r2SCAN run on amorphous indium gallium zinc oxide with an atomic ratio of In:Ga:Zn = 4:1:1, O atom (bonded to 3 In and 1 Zn; 2.77 Å from the defect) at an O vacancy holding two H (charge +2; as one H on metal and a hydroxyl; the missing O was bonded to 3 In and 1 Zn; nearest metals In at 2.1 Å, In at 2.3 Å, Zn at 2.3 Å, In at 2.6 Å and Ga at 3.3 Å) (remark: such values missed their lab check; a learned potential made the glass) finished: NQCC C_Q for ¹⁷O = 2.30 MHz, electric field gradient asymmetry parameter = 0.58
LAK on r²SCAN geometries run on amorphous ternary oxide containing gallium and zinc in a mole ratio of 1 to 1, O atom (bonded to 4 Zn; 3.22 Å from the defect) at an O vacancy holding one H (charge -1; as H on metal; the missing O was bonded to 2 Ga and 2 Zn; nearest metals Ga at 1.1 Å, Ga at 1.7 Å, Zn at 2.3 Å, Zn at 2.4 Å and Zn at 3.5 Å) (remark: such values missed their lab check; a learned potential made the glass; metals trap two of the electrons) finished: NQCC C_Q for ¹⁷O = -1.38 MHz
r2SCAN run on amorphous indium gallium zinc oxide with an atomic ratio of In:Ga:Zn = 2:3:1, O atom (bonded to 1 Ga and 3 Zn; 3.12 Å from the defect) at an O vacancy holding one H (charge +1; as H on metal; the missing O was bonded to 2 Ga and 1 Zn; nearest metals Ga at 1.7 Å, Ga at 1.7 Å, Zn at 2.6 Å, Ga at 3.5 Å and Zn at 3.5 Å) (remark: such values missed their lab check; a learned potential made the glass; includes a lasting rearrangement of the glass) finished: NQCC C_Q for ¹⁷O = 2.66 MHz, electric field gradient asymmetry parameter = 0.87
r2SCAN run on amorphous In-Ga-Zn oxide (In:Ga:Zn = 5:1:6), O atom (bonded to 3 In and 1 Zn; 3.90 Å from the defect) at an O vacancy (charge 0; the missing O was bonded to 4 Zn; nearest metals Zn at 1.6 Å, Zn at 1.6 Å, Zn at 1.7 Å, Zn at 2.1 Å and Ga at 3.5 Å) (remark: such values missed their lab check; a learned potential made the glass; the sign means little, as η is near 1) finished: NQCC C_Q for ¹⁷O = 1.74 MHz, electric field gradient asymmetry parameter = 0.97
LAK on r²SCAN geometries run on amorphous ternary oxide containing gallium and zinc in a mole ratio of 1 to 2, O atom (bonded to 2 Ga and 1 Zn; 3.70 Å from the defect) at interstitial H (charge -1; as a hydroxyl; nearest metals Ga at 2.5 Å, Zn at 2.6 Å, Zn at 2.7 Å, Zn at 2.8 Å and Ga at 2.8 Å) (remark: such values missed their lab check; a learned potential made the glass; metals trap two of the electrons, and in HSE06 such forms are almost never as stable as charge +1) finished: NQCC C_Q for ¹⁷O = 4.84 MHz
HSE06 on r²SCAN geometries run on amorphous indium gallium zinc oxide with an atomic ratio of In:Ga:Zn = 1:4:1, O atom (bonded to 1 In and 2 Ga; 3.33 Å from the defect) at interstitial H (charge -1; as H on metal; nearest metals Ga at 1.5 Å, Ga at 2.6 Å, Ga at 2.6 Å, In at 2.9 Å and Zn at 3.2 Å) (remark: such values missed their lab check; a learned potential made the glass; usually not the lowest form at this charge; includes a lasting rearrangement of the glass) finished: NQCC C_Q for ¹⁷O = 5.60 MHz
r²SCAN with semicore states run on amorphous ternary oxide containing gallium and zinc in a mole ratio of 2 to 1, O atom (bonded to 3 Ga at 1.84 to 1.94 Å), quenched sample no. 4, free of defects (remark: such values missed their lab check; a learned potential made the glass) finished: NQCC C_Q for ¹⁷O = 4.22 MHz
r²SCAN with semicore states run on amorphous ternary oxide containing indium and gallium in a mole ratio of 1 to 2, O atom (bonded to 2 In and 1 Ga at 1.85 to 2.09 Å), quenched sample no. 7, free of defects (remark: such values missed their lab check; a learned potential made the glass) finished: NQCC C_Q for ¹⁷O = 4.96 MHz
LAK on r²SCAN geometries run on amorphous ternary oxide containing gallium and zinc in a mole ratio of 5 to 1, O atom (bonded to 3 Ga; 2.82 Å from the defect) at an O vacancy (charge 0; the missing O was bonded to 2 Ga and 1 Zn; nearest metals Ga at 1.4 Å, Ga at 1.6 Å, Zn at 2.3 Å, Ga at 2.8 Å and Ga at 3.2 Å) (remark: such values missed their lab check; a learned potential made the glass) finished: NQCC C_Q for ¹⁷O = 4.89 MHz
HSE06 on r²SCAN geometries run on amorphous ternary oxide containing indium and zinc in a mole ratio of 2 to 1, O atom (bonded to 3 In and 1 Zn; 2.81 Å from the defect) at interstitial H (charge -1; as a hydroxyl; nearest metals Zn at 2.4 Å, In at 2.5 Å, Zn at 2.8 Å, Zn at 2.8 Å and Zn at 2.9 Å) (remark: such values missed their lab check; a learned potential made the glass; it may ionize in a larger cell; metals trap two of the electrons, and in HSE06 such forms are almost never as stable as charge +1; includes a lasting rearrangement of the glass; the sign means little, as η is near 1) finished: NQCC C_Q for ¹⁷O = 1.86 MHz
HSE06 on r²SCAN geometries run on amorphous ternary oxide containing indium and gallium in a mole ratio of 3 to 1, O atom (bonded to 3 In and 1 Ga; 3.43 Å from the defect) at an O vacancy holding two H (charge 0; as two H on metals; the missing O was bonded to 3 In and 1 Ga; nearest metals Ga at 2.1 Å, In at 2.2 Å, In at 2.2 Å, In at 2.3 Å and In at 3.6 Å) (remark: such values missed their lab check; a learned potential made the glass) finished: NQCC C_Q for ¹⁷O = -2.45 MHz
r2SCAN run on amorphous ternary oxide containing indium and zinc in a mole ratio of 1 to 2, O atom (bonded to 2 In and 2 Zn; 3.47 Å from the defect) at an O vacancy (charge +2; the missing O was bonded to 2 In and 2 Zn; nearest metals Zn at 2.2 Å, In at 2.5 Å, In at 2.6 Å, Zn at 2.7 Å and Zn at 3.1 Å) (remark: such values missed their lab check; a learned potential made the glass) finished: NQCC C_Q for ¹⁷O = -3.85 MHz, electric field gradient asymmetry parameter = 0.33
HSE06 on r²SCAN geometries run on amorphous In-Zn oxide (In:Zn = 5:1), O atom (bonded to 3 In and 1 Zn; 3.69 Å from the defect) at an O vacancy (charge +2; the missing O was bonded to 4 In; nearest metals In at 2.4 Å, In at 2.4 Å, In at 2.5 Å, In at 2.6 Å and Zn at 3.7 Å) (remark: such values missed their lab check; a learned potential made the glass) finished: NQCC C_Q for ¹⁷O = 3.50 MHz
r2SCAN run on amorphous indium gallium zinc oxide with an atomic ratio of In:Ga:Zn = 1:3:6, O atom (bonded to 1 In, 1 Ga and 2 Zn; 2.89 Å from the defect) at interstitial H (charge -1; as a hydroxyl; nearest metals Zn at 2.3 Å, Zn at 2.3 Å, Zn at 2.6 Å, Zn at 2.7 Å and In at 2.8 Å) (remark: such values missed their lab check; a learned potential made the glass; metals trap two of the electrons, and in HSE06 such forms are almost never as stable as charge +1) finished: NQCC C_Q for ¹⁷O = 4.07 MHz, electric field gradient asymmetry parameter = 0.53
LAK on r²SCAN geometries run on amorphous ternary oxide containing indium and gallium in a mole ratio of 1 to 5, O atom (bonded to 1 In and 2 Ga; 3.39 Å from the defect) (the lower in coupling of 2 such) at interstitial H (charge -1; as a hydroxyl; nearest metals Ga at 2.6 Å, Ga at 2.6 Å, Ga at 2.7 Å, Ga at 2.8 Å and Ga at 3.0 Å) (remark: such values missed their lab check; a learned potential made the glass; metals trap two of the electrons, and in HSE06 such forms are almost never as stable as charge +1; includes a lasting rearrangement of the glass) finished: NQCC C_Q for ¹⁷O = 4.05 MHz
HSE06 on r²SCAN geometries run on amorphous ternary oxide containing indium and gallium in a mole ratio of 2 to 1, O atom (bonded to 4 In; 3.12 Å from the defect) at an O vacancy holding two H (charge 0; as two H on metals; the missing O was bonded to 2 In and 2 Ga; nearest metals In at 1.9 Å, Ga at 2.1 Å, In at 2.1 Å, Ga at 2.9 Å and Ga at 3.4 Å) (remark: such values missed their lab check; a learned potential made the glass; includes a lasting rearrangement of the glass) finished: NQCC C_Q for ¹⁷O = 1.78 MHz
LAK on r²SCAN geometries run on amorphous In-Ga-Zn oxide (In:Ga:Zn = 1:2:1), O atom (bonded to 2 Ga and 2 Zn at 1.93 to 2.15 Å), defect-free, quenched sample 7 (remark: such values missed their lab check; a learned potential made the glass) finished: NQCC C_Q for ¹⁷O = -4.13 MHz
r2SCAN run on amorphous In-Ga-Zn oxide (In:Ga:Zn = 1:3:2), O atom (bonded to 2 Ga and 1 Zn; 3.64 Å from the defect) at interstitial H (charge -1; as H on metal; nearest metals Zn at 1.7 Å, Zn at 1.7 Å, Ga at 2.6 Å, Ga at 3.0 Å and Zn at 3.6 Å) (remark: such values missed their lab check; a learned potential made the glass; usually not the lowest form at this charge) finished: NQCC C_Q for ¹⁷O = 4.98 MHz, electric field gradient asymmetry parameter = 0.55
r2SCAN run on glassy In2O3, O atom (bonded to 4 In; 2.66 Å from the defect) at interstitial H (charge +1; as a hydroxyl; nearest metals In at 2.5 Å, In at 2.6 Å, In at 2.7 Å, In at 2.8 Å and In at 2.9 Å) (remark: such values missed their lab check; a learned potential made the glass) finished: NQCC C_Q for ¹⁷O = 2.26 MHz, electric field gradient asymmetry parameter = 0.70
HSE06 on r²SCAN geometries run on amorphous ternary oxide containing indium and gallium in a mole ratio of 1 to 1, O atom (bonded to 5 In; 3.68 Å from the defect) at an O vacancy (charge +2; the missing O was bonded to 2 In and 2 Ga; nearest metals Ga at 2.0 Å, Ga at 2.1 Å, In at 2.4 Å, In at 2.5 Å and Ga at 3.2 Å) (remark: such values missed their lab check; a learned potential made the glass) finished: NQCC C_Q for ¹⁷O = 2.51 MHz
LAK on r²SCAN geometries run on amorphous InGaZnO4, O atom (bonded to 2 Ga and 1 Zn; 3.71 Å from the defect) at interstitial H (charge -1; as H on metal; nearest metals Zn at 1.6 Å, In at 1.9 Å, Zn at 2.5 Å, Ga at 3.5 Å and Ga at 3.5 Å) (remark: such values missed their lab check; a learned potential made the glass; usually not the lowest form at this charge) finished: NQCC C_Q for ¹⁷O = -4.15 MHz
LAK on r²SCAN geometries run on amorphous In-Ga-Zn oxide (In:Ga:Zn = 3:2:1), O atom (bonded to 2 In and 1 Ga; to 3 In without the defect; 2.44 Å from the defect) at interstitial H (charge -1; as H on metal; nearest metals In at 1.8 Å, In at 1.9 Å, Zn at 3.0 Å, In at 3.2 Å and Ga at 3.2 Å) (remark: such values missed their lab check; a learned potential made the glass; usually not the lowest form at this charge; includes a lasting rearrangement of the glass) finished: NQCC C_Q for ¹⁷O = 5.25 MHz
HSE06 on r²SCAN geometries run on amorphous indium gallium zinc oxide with an atomic ratio of In:Ga:Zn = 3:1:1, O atom (bonded to 4 In; 3.08 Å from the defect) at interstitial H (charge +1; as a hydroxyl; nearest metals In at 2.6 Å, Ga at 2.7 Å, In at 2.7 Å, In at 2.8 Å and In at 2.8 Å) (remark: such values missed their lab check; a learned potential made the glass; the sign means little, as η is near 1) finished: NQCC C_Q for ¹⁷O = 1.38 MHz
HSE06 on r²SCAN geometries run on amorphous In-Zn oxide (In:Zn = 1:1), O atom (bonded to 4 Zn; 2.55 Å from the defect) at an O vacancy with one H 2.2 Å away (charge -1; as H on metal; the missing O was bonded to 2 In and 1 Zn; the metals nearest to the vacant site are Zn at 1.7 Å, In at 1.7 Å, In at 1.9 Å, Zn at 3.1 Å and Zn at 3.5 Å) (remark: such values missed their lab check; a learned potential made the glass; it may ionize in a larger cell; metals trap two of the electrons, and in HSE06 such forms are almost never as stable as charge +1) finished: NQCC C_Q for ¹⁷O = -1.18 MHz